Simulation summary

Calculations on S on O's site next to interstitial K in α-quartz SiO2 [P3221] with HSE (remark: the host may rearrange around S_O–K_i(-1); the host may rearrange around K_i(-1)) yield an E_bind (S_{O}^{0} + K_{i}^{-} ⇌ (S_{O}–K_{i})^{-}, positive means attraction) of 0.67 eV.

Calculations on cadmium-site cobalt in chalcopyrite CdSiAs2 [I-42d, no. 122] with r2SCAN with HSE06 band edges yield a (0/-) charge transition level above the VBM of 0.97 eV and a (0/-) charge transition level below the CBM of 0.45 eV.

Calculations on orthorhombic Ag2Zr(SeO3)2F2(0 2 1) surface [Cmce, no. 64] (top layer half a layer of Ag2Se4, then O, from the bulk band edges) with r²SCAN yield an electron affinity of 3.32 eV.

Calculations on tellurium-site fluorine in orthorhombic ordered CdTe0.75S0.25 [Pmm2, no. 25] (Wyckoff position 1c at (0.5, 0, 0.27)) with HSE yield a (+/0) charge transition level above the VBM of 1.34 eV and a (+/0) charge transition level below the CBM of 0.01 eV.

Calculations on silicon-site scandium adjacent to the oxygen interstitial in 4H-SiC with HSE yield a total spin moment for q = 0 of 1 μ_B, a total spin moment for q = -1 of 0 μ_B and a total spin moment for q = -3 of 0 μ_B.

With DD-RSH-CAM, we obtain for an oxygen monovacancy in monoclinic Dy2O3 [C2/m, no. 12] (4i position, fractional coordinates 0.03, 0, 0.66) (remark: 4f levels left out) a (2+/+) charge transition level above the VBM of 4.63 eV, a (2+/+) charge transition level below the CBM of 2.20 eV, a (+/0) charge transition level above the VBM of 5.06 eV, a (+/0) charge transition level below the CBM of 1.77 eV, a (0/-) charge transition level above the VBM of 6.01 eV and a (0/-) charge transition level below the CBM of 0.82 eV.

Calculations on a random alloy of Ir0.5Rh0.5Si [Pnma] with r²SCAN yield a formation energy from the elements of -0.80 eV/atom.

Calculations on the (10-1) surface of BaN2 [C2/c] (ending in BaN2 over BaN2) with r²SCAN yield a surface energy γ of 0.38 J m-2.

With HSE, we obtain for gallium-site boron adjacent to arsenic-site silicon in cubic GaAs (remark: B_Ga–Si_As(-1) can rearrange into a lower defect; shallow levels aren't counted) a charge state stable across the entire band gap of -1 e.

Calculations on Re on W's site in W2SeS3 [Pm] (site 1b at 0.49 0.5 1.0) with r2SCAN+rVV10 with HSE06 band edges yield a number of unpaired electrons in the +1 charge state of 0.00 and a number of unpaired electrons in the 0 charge state of 1.

With r2SCAN+U, we obtain for monoclinic NdNiB5O10(1 0 -1) surface [P21/c, no. 14] (top layer O, then B (out of BO), half a layer of O, O (out of BO) and O) a surface energy γ of 0.95 J m-2.

With r2SCAN+U, we obtain for cubic CaCu3Co4O12(1 1 0) surface [Im-3, no. 204] (top layer 2 O, then O) an electron work function of 6.55 eV.

With r²SCAN, we obtain for a neutral oxygen monovacancy in orthorhombic BaTi4O9 [Pmmn, no. 59] (4e (0.25, 0.1, 0.76), O-rich environment) an energy of formation of 5.48 eV.

Calculations on cubic ZnO2(2 1 0) surface (top layer half a layer of O, then half a layer of Zn, half a layer of O and O, from the bulk band edges) with r²SCAN yield an electron affinity of 2.90 eV.

With r2SCAN with HSE06 band edges, we obtain for a native oxygen interstitial in orthorhombic Al2O3 [Pna21, no. 33] (in the growth environment that most promotes this defect) (remark: further charges may be stable) a defect formation enthalpy with the Fermi energy at midgap of 3.70 eV.

With r²SCAN, we obtain for rhombohedral Ca10Al6Ge9(01-12) surface [R-3m, no. 166] (top layer Al, then Ge) an outward shift δz of outer Al atoms with respect to mid-slab of -0.26 Å.

Calculations on C on O's site next to Ta on Zr's site in monoclinic ZrO2 [P21/c] with HSE (remark: the host may rearrange around C_O–Ta_Zr(+7); C_O–Ta_Zr(+7) may not be converged) yield a (7+/5+) charge transition level above the VBM of 2.02 eV and a (7+/5+) charge transition level below the CBM of 3.19 eV.

With HSE, we obtain for F on Se's site in MgCd4Se5 [I-4] (site 8g at 0.1 0.8 0.76) a (+/0) charge transition level above the VBM of 1.92 eV and a (+/0) charge transition level below the CBM of 0.02 eV.

With HSE, we obtain for the (103) surface of Ag2MgSnSe4 [I-42m] (ending in Se over Sn, from the bulk band edges) an ionization energy of 5.95 eV.

With HSE, we obtain for N on O's site next to interstitial H in beta-Ga2O3 [C2/m] a metastable (4+/3+) charge transition level above the VBM of 0.60 eV, a metastable (4+/3+) charge transition level below the CBM of 3.58 eV, a metastable (2+/+) charge transition level above the VBM of 1.35 eV, a metastable (2+/+) charge transition level below the CBM of 2.84 eV, a metastable (+/0) charge transition level above the VBM of 0.98 eV and a metastable (+/0) charge transition level below the CBM of 3.20 eV.

Calculations on Fe on Zn's site in Cd2ZnSe3 [Imm2] with r2SCAN+rVV10 with HSE06 band edges yield a full width at half maximum of the emission band at 300 K for electron capture at charge +1 of 0.25 eV.

With r2SCAN+rVV10 with HSE06 band edges, we obtain for a tellurium-on-germanium antisite in orthorhombic Ag2GeTeS2 [Imm2, no. 44] a number of unpaired electrons in the +1 charge state of 1 and a number of unpaired electrons in the 0 charge state of 0.00.

Calculations on the hydrogen interstitial in monoclinic Li2Ti6O13 [C2/m, no. 12] with HSE yield a (+/0) charge transition level above the VBM of 3.96 eV and a (+/0) charge transition level below the CBM of 0.67 eV.

Calculations on C on O's site in bixbyite In2O3 [Ia-3] with HSE (remark: at or just beyond a band edge in HSE06) yield a (2+/-) charge transition level above the VBM of 2.73 eV and a (2+/-) charge transition level below the CBM of -0.13 eV.

Calculations on monoclinic Er3FeSi3(0 0 1) surface [C2/m, no. 12] (top layer Er, then Si) with r²SCAN yield an electron work function of 3.09 eV.

Calculations on a selenium-on-aluminum antisite in tetragonal AgAlSiSe4 [I-4, no. 82] with HSE yield a (+/0) charge transition level above the VBM of 0.63 eV, a (+/0) charge transition level below the CBM of 2.31 eV, a (0/-) charge transition level above the VBM of 1.16 eV, a (0/-) charge transition level below the CBM of 1.78 eV, a (-/3-) charge transition level above the VBM of 2.41 eV and a (-/3-) charge transition level below the CBM of 0.53 eV.

With r2SCAN+rVV10 with HSE06 band edges, we obtain for an yttrium monovacancy in orthorhombic BaYAgSe3 [Cmcm, no. 63] (remark: further charges may be stable) a number of unpaired electrons in the +1 charge state of 0.00, a number of unpaired electrons in the -1 charge state of 0.00, a number of unpaired electrons in the -2 charge state of 1 and a number of unpaired electrons in the -3 charge state of 0.00.

Calculations on chromium-site phosphorus in scheelite-type SrCrO4 with DD-RSH-CAM (remark: further charges may be stable) yield a (0/-) charge transition level above the VBM of 2.65 eV and a (0/-) charge transition level below the CBM of 3.02 eV.

With r2SCAN with HSE06 band edges, we obtain for Y vacancy in YTa3N6 [P21/m] (remark: further charges may be stable) a (3+/3-) charge transition level above the VBM of 0.71 eV and a (3+/3-) charge transition level below the CBM of 0.59 eV.

With r²SCAN, we obtain for tetragonal HoOs2Si2(0 0 1) surface [I4/mmm, no. 139] (top layer Ho, then Si and, on the other side, top layer Si, then 2 Os) an average surface formation energy of 1.78 J m-2 and a directionally averaged mean tensile surface stress f of 0.2 N/m.

With r2SCAN with HSE06 band edges, we obtain for a germanium-on-gallium antisite in monoclinic Na2Ga2GeO6 [C2/m, no. 12] (in the growth environment that most promotes this defect) (remark: further charges may be stable) a defect formation enthalpy with the Fermi energy at midgap of -0.45 eV.

With r²SCAN, we obtain for the (100) surface of SrAuIn [Pnma] (ending in Sr over In) a mean in-plane tensile surface stress of 0.6 N/m.